Computed values

## AgCo(SO4)2 [C2/m]
hybrid DFT (HSE06) results
computed least direct gap: 1.15 eV

## Sr3Ga2 [C2/c]
DFT (r2SCAN) results
interband ε2 (3 eV): 6.4
interband ε2 (5 eV): 4.8

## NiTa$_{8}$Se$_{8}$ [Pnma]
DFT (r2SCAN) results
net moment: 0.01 μB per atom

## Y$_{2}$Zn$_{3}$Al [Cm]
DFT (r2SCAN) results
absorption of a small sphere in water (400 to 700 nm): 19 μm²/μm³
absorption of a small sphere in water (700 to 1350 nm): 5.9 μm²/μm³

## MnB2S4O16 [P21/c]
r2SCAN+U results
bulk modulus: 43 GPa

## MgGa$_{6}$Al$_{2}$ [C2/c]
DFT (r2SCAN) results
states at the Fermi level: 0.28 per eV per atom

## Ba$_{2}$SrRuO$_{6}$ [Fm-3m]
DFT (r2SCAN) results
mean Bader charge (Ba): 1.61 e
mean Bader charge (Sr): 1.56 e
mean Bader charge (Ru): 2.29 e
mean Bader charge (O): -1.18 e

## Sc$_{3}$Ag$_{3}$Sb$_{4}$ [I-43d]
DFT (r2SCAN) results
energy of formation: -0.45 eV per atom

## Li$_{5}$Pd$_{6}$Ge [Cmmm]
DFT (r2SCAN) results
mean Bader basin volume (Li): 3.0 Å³
mean Bader basin volume (Pd): 21.5 Å³
mean Bader basin volume (Ge): 13.5 Å³

## Sr3Al3Si2 [Cmcm]
DFT (r2SCAN) results
wavelength (dip in reflectance): 740 nm
reflectance (dip in reflectance): 42 %

## Fe$_{2}$MnAl [Immm]
DFT (r2SCAN) results
unscreened plasma energy of free electrons: 2.32 eV
least unscreened plasma energy over polarisations: 1.43 eV
lowest plasmon: 17.73 eV
plasmonic quality −ε1/ε2 at 633 nm: 0.04
sunlight absorbed by an opaque piece: 41 %
daylight through a 10 nm film: 19 %

## C11H10Cl4N2Pd [P-1]
r2SCAN+rVV10 results
distance to the next valence band: 0.00 eV

## ScMo$_{2}$ [P6$_{3}$/mmc]
DFT (r2SCAN) results
permittivity at 633 nm (ε1): -12
permittivity at 633 nm (ε2): 26

## BaPd$_{4}$Ga$_{8}$ [I4/mmm]
DFT (r2SCAN) results
plasma frequency: 4.22 eV
rms Fermi velocity: 6.14 ×10⁵ m/s
resistivity times mean free path: 18.9 ×10⁻¹⁶ Ω m²
lowest plasma frequency: 3.25 eV
highest plasma frequency: 4.63 eV
resistivity times mean free path along best axis: 16.0 ×10⁻¹⁶ Ω m²

## Sc$_{6}$PtSb$_{2}$ [P-62m]
DFT (r2SCAN) results
mean Bader basin volume (Sc): 13.7 Å³
mean Bader basin volume (Pt): 40.1 Å³
mean Bader basin volume (Sb): 40.3 Å³

## Hf$_{6}$In$_{2}$N [P-3m1]
DFT (r2SCAN) results
magnetisation: 0.084 T
spin polarisation at Fermi level: -30 %